Within RPBE, the barium mercury selenide BaHgSe₂ [Pmc2₁] is found to have a formation enthalpy of -1.1 eV atom⁻¹.
LaCOB (Ca₄LaO(BO₃)₃) [Cm] was studied in r2SCAN+D4, where its formation enthalpy equals -3.2 eV atom⁻¹.